CsCuPSe2Te [P21/c, #14] | r2SCAN | modulus of rigidity 7 GPa | E 18 GPa
Ca2Mg(CO3)3 [P-3c1] | r2SCAN | modulus of rigidity 42 GPa | E 109 GPa
GaLi2Mg [P-43m, #215] | r2SCAN | modulus of rigidity 28 GPa | E 68 GPa
Be3Ni [Fm-3m, #225] | r2SCAN | modulus of rigidity 88 GPa | E 222 GPa